Compound	System	Method	Calculated width of the largest electronic gap close to EF [eV]	Calculated energy gap between occupied and unoccupied states [eV]
wurtz-stannite MgCu2SiSe4	substitutional lead impurity at the silicon site, 1 in 4	RS-DDH+SOC	1.246	1.246